We ran PBE0-D3(BJ)/SMD//B3LYP-D4 on the aqueous cleavage of the Si-N bond of SiF3-N(SiH3)2 (a cluster model of silicon nitride) by H2PO4⁻ (3 further explicit waters, etchant at 1 mol/L, associative path) (remark: this method missed its lab check) and found that its G<sub>rel</sub> of the reactant complex (RC) at 25 °C, with the infinitely separated reactants set to zero is 32.8 kJ mol⁻¹, its Gibbs energy of activation Δ‡G for TS1 measured from the isolated reactants (formation of the Si-O bond, 25 °C) is 40.5 kJ mol⁻¹, its free-energy difference at 25 °C (first intermediate, an adduct, minus separated reactants) is 38.2 kJ mol⁻¹, its relative free energy of the second transition structure (H transfer) at 25 °C, with the sum of the isolated reactants set to zero is 35.7 kJ mol⁻¹, its ΔG(IM2) relative to isolated reactants (adduct, T = 25 °C) is -18.9 kJ mol⁻¹ and its ΔG(TS3, Si–O formation) vs. separated reactants at 25 °C is 17.9 kJ mol⁻¹.
When the wet-chemical oxidation of the Ge-Si bond in native-oxide-capped SiGe (Ge(OSiH<sub>3</sub>)(SiH<sub>3</sub>)<sub>2</sub>-SiH<sub>3</sub> cluster) by aqueous H<sub>2</sub>O<sub>2</sub> (reactants plus 3 explicit H2O, etchant conc. 1 M, multistep oxidative route) is calculated with LC-ωPBE-D3(BJ)/SMD//B3LYP-D4 (remark: this method missed its lab check), the G<sub>rel</sub> of the reactant complex (RC) at 25 °C, with the infinitely separated reactants set to zero is 29.8 kJ mol⁻¹, the ΔG for forming the first intermediate from the separated reactants at 25 °C, prior to bond cleavage is 89.0 kJ mol⁻¹, the Gibbs energy of the second reaction intermediate referenced to the infinitely separated reactants (after bond scission, with no group in its place, 25 °C) is 88.3 kJ mol⁻¹, the Gibbs energy of the third transition state relative to the separated reactants (Ge-O forms, O-O breaks and 2 H transfers, 25 °C) is 127.4 kJ/mol and the Gibbs free energy change from the separated reactants to the product complex at 25 °C is -412.9 kJ mol⁻¹.
We ran ωB97M-V/C-PCM//B3LYP-D4 on the wet chemical oxidation of the Ga-As bond in GaAs (cluster model GaCl<sub>2</sub>(H<sub>2</sub>O)-AsH<sub>2</sub>) by aqueous Br<sub>2</sub> (reactants plus 3 explicit H2O, etchant conc. 1 M, multistep oxidative route) (remark: this method missed its lab check; includes the metal's uptake of water; the metal may hold too few waters) and found that its G<sub>rel</sub> of the reactant complex (RC) at 25 °C, with the infinitely separated reactants set to zero is 1.8 kJ mol⁻¹, its Gibbs energy of the first transition state relative to the separated reactants (As-Br forms and Br-Br breaks, 25 °C) is 2.7 kJ/mol, its Gibbs energy of the first intermediate relative to the separated reactants (with the bond whole and no new group other than water on the metal after the oxidant has split, 25 °C) is -95.9 kJ/mol, its Gibbs energy of the second transition state relative to the separated reactants (As-O forms, As-Br breaks and H transfer, 25 °C) is 2.1 kJ/mol, its Gibbs energy of the second intermediate relative to the separated reactants (with the bond whole and no new group other than water on the metal after the oxidant has split, 25 °C) is -88.3 kJ/mol and its Gibbs energy of the third intermediate relative to the separated reactants (with the bond whole and no new group other than water on the metal after the oxidant has split, 25 °C) is -115.9 kJ/mol.
We ran ωB97M-V/C-PCM//B3LYP-D4 on the wet-etch step in which H<sub>3</sub>PO<sub>4</sub> in water breaks the Si-O bond of the SiO<sub>2</sub> cluster model SiF<sub>3</sub>-OSi(OH)<sub>2</sub>F (plus 3 explicit H2O, etchant conc. 1 M, proceeding associatively) (remark: this method missed its lab check) and found that its G<sub>rel</sub> of the reactant complex (RC) at 25 °C, with the infinitely separated reactants set to zero is 11.1 kJ mol⁻¹, its Gibbs energy of activation Δ‡G for TS1 measured from the isolated reactants (formation of the Si-O bond, 25 °C) is 20.1 kJ mol⁻¹, its free-energy difference at 25 °C (first intermediate, an adduct, minus separated reactants) is 0.0 kJ mol⁻¹, its free energy of the second transition state (formation of the Si–O bond) relative to the isolated reactants at 25 °C is 32.2 kJ mol⁻¹, its ΔG(IM2) relative to isolated reactants (adduct, T = 25 °C) is 11.2 kJ mol⁻¹ and its Int3 adduct free energy vs. free reactants (25 °C) is 35.0 kJ mol⁻¹.
We ran LC-ωPBE-D3(BJ)/SMD//B3LYP-D4 on the aqueous cleavage of the Si-O bond of Si(OH)3-OPO(OH)2 (a cluster model of phosphosilicate glass) by OH⁻ (3 further explicit waters, etchant at 1 mol/L, associative path) (remark: this method missed its lab check) and found that its G<sub>rel</sub> of the reactant complex (RC) at 25 °C, with the infinitely separated reactants set to zero is -89.9 kJ mol⁻¹, its free energy of TS1 (Si–O formation with H transfer) relative to the isolated reactants at 25 °C is -44.7 kJ mol⁻¹, its free energy of the adduct intermediate relative to the isolated reactants at 25 °C is -50.8 kJ mol⁻¹, its free energy of the second transition state (Si–O bond breaking) relative to the isolated reactants at 25 °C is -46.2 kJ mol⁻¹ and its Gibbs free energy change from the separated reactants to the product complex at 25 °C is -81.3 kJ mol⁻¹.
When the aqueous cleavage of the Si-C bond of SiF-CH2 at a corner of the cage Si4(CH2)6, whose other corners bear H (a cluster model of SiC) by HF (plus 3 explicit H2O, etchant conc. 1 M, proceeding associatively) is calculated with r2SCAN-D4/SMD//B3LYP-D4 (remark: this method missed its lab check), the G<sub>rel</sub> of the reactant complex (RC) at 25 °C, with the infinitely separated reactants set to zero is 28.1 kJ mol⁻¹, the free energy of the adduct intermediate relative to the isolated reactants at 25 °C is 125.9 kJ mol⁻¹, the ΔG(25 °C) for separated reactants → TS2 (2 H transfers accompanying Si–C cleavage) is 160.9 kJ mol⁻¹ and the Gibbs free energy change from the separated reactants to the product complex at 25 °C is -61.6 kJ mol⁻¹.
When the H<sub>3</sub>O⁺-assisted aqueous reaction of H<sub>3</sub>PO<sub>4</sub> with the low-k SiOCH model cluster Si(OSiH<sub>3</sub>)<sub>2</sub>(CH<sub>3</sub>)-OSiH<sub>3</sub> that breaks the Si–O bond (3 additional explicit water molecules, 1 M preassociated etchant, direct pathway without adduct formation) is calculated with ωB97M-V/SMD//B3LYP-D4 (remark: this method missed its lab check), the G<sub>rel</sub> of the reactant complex (RC) at 25 °C, with the infinitely separated reactants set to zero is 27.4 kJ mol⁻¹, the Gibbs energy of activation Δ‡G at 25 °C referenced to the separated reactants (Si–O bond making and breaking, 2 hydrogen transfers) is 70.8 kJ mol⁻¹ and the Gibbs free energy change from the separated reactants to the product complex at 25 °C is 28.6 kJ mol⁻¹.
When the aqueous cleavage of the Si-H bond of Si(SiH3)3-H (a cluster model of silicon) by HO2⁻ (keeping its O-O bond) (plus 3 explicit H2O, etchant conc. 1 M, proceeding associatively) is calculated with r2SCAN-D4/SMD//B3LYP-D4 (remark: this method missed its lab check), the G<sub>rel</sub> of the reactant complex (RC) at 25 °C, with the infinitely separated reactants set to zero is 24.0 kJ mol⁻¹, the Gibbs energy of activation Δ‡G for TS1 measured from the isolated reactants (formation of the Si-O bond, 25 °C) is 35.9 kJ mol⁻¹, the free energy of the adduct intermediate relative to the isolated reactants at 25 °C is 24.4 kJ mol⁻¹, the G<sub>rel</sub> of the second TS (Si–H bond rupture with H transfer, 25 °C, zero at the isolated reactants) is 62.2 kJ mol⁻¹ and the Gibbs free energy change from the separated reactants to the product complex at 25 °C is -28.4 kJ mol⁻¹.